Calculated properties

We ran r2SCAN on a (001) slab of Rh2NiTi (P42/mmc, no. 131) (non-spin-polarized) and found that its surface energy per unit area is 2.56 J m⁻². When a (0001) slab of In2Zr3C2 (R-3m, no. 166) is calculated with r2SCAN, the surface energy per unit area is 0.54 J m⁻². When a (10-14) slab of NdBa2SbO6 (R-3, no. 148) is calculated with r2SCAN, the surface energy per unit area is 1.14 J m⁻². We ran r2SCAN on the (111) surface of Mg16Sb8N23F (P1) and found that its surface energy per unit area is 1.35 J m⁻². When a (11-20) slab of Ca3SbN (P63/mmc, no. 194) is calculated with r2SCAN, the surface energy per unit area is 0.94 J m⁻². When a (21-30) slab of CrAlO3 (P63/mmc, no. 194) is calculated with r2SCAN, the surface energy per unit area is 2.21 J m⁻². When a (010) slab of AlScCa3SiS8 (Pc, no. 7) is calculated with r2SCAN, the surface energy per unit area is 0.79 J m⁻². When a (1-10) slab of Th3La5Ge6 (P1, no. 1) is calculated with r2SCAN, the surface energy per unit area is 1.09 J m⁻². When a (10-10) slab of PdCa27C27Se8 (P-6m2, no. 187) is calculated with r2SCAN (remark: may be polar), the surface energy per unit area is 0.88 J m⁻². We ran r2SCAN+rVV10 on a (01-12) slab of HfMg2CaLi2N4 (P-3m1, no. 164) and found that its surface energy per unit area is 1.18 J m⁻². When a (010) slab of Ga2Nd2CaO7 (Cc, no. 9) is calculated with r2SCAN, the surface energy per unit area is 1.30 J m⁻². We ran r2SCAN on the (10-12) surface of V2SiC (P63/mmc) and found that its surface energy per unit area is 2.45 J m⁻².